Q: What does r²SCAN give for monoclinic Ti(AsO4)F in C2/c, monoclinic?
A: The rms displacement along one axis at 0 K (Ti) is 0.041 Å, the rms displacement along one axis at 0 K (As) is 0.036 Å, the rms displacement along one axis at 0 K (O) is 0.061 Å and the rms displacement along one axis at 0 K (F) is 0.062 Å.

Task: estimate the r²SCAN result for monoclinic Y8CuGa2 in C2/m, monoclinic.
Answer: quadrupole coupling size (Ga) 12.4 MHz and highest NQR line (Ga) 6.46 MHz

Task: estimate the HSE06 result for a W_In center in InP.
Answer: transition level above valence band (+1/0) 1.12 eV and transition level below conduction band (+1/0) 0.29 eV

Q: What does r²SCAN give for monoclinic Cu3AsO6 in C2/c, monoclinic?
A: The energy above hull is 74 meV/atom, the cohesive energy is 4.02 eV/atom and the density is 5.92 g/cm³.

Task: estimate the r²SCAN result for triclinic ordered NaHg0.5Cd0.5F4 in P-1, triclinic.
Answer: quadrupole coupling size (Hg) 96.5 MHz and highest NQR line (Hg) 52.2 MHz

Task: estimate the r2SCAN with HSE06 band edges result for a Mn_Nb center in cubic Ba2AlNbO6 in Fm-3m, cubic (growth conditions giving the lowest defect formation energy).
Answer: formation energy with Fermi level in mid gap 0.97 eV

Q: What does r2SCAN+rVV10 give for Pd2Si(10-10) grown on GaAs(110) (remark: this method failed a lab check: work of separation)?
A: The work of separation is 1.52 J/m².

Q: What does r2SCAN+SOC give for tetragonal Ti2MnFe in P4/mmm, tetragonal?
A: The magnetic anisotropy constant is 0.053 MJ/m³ and the magnetic anisotropy energy is 0.0086 meV per magnetic atom.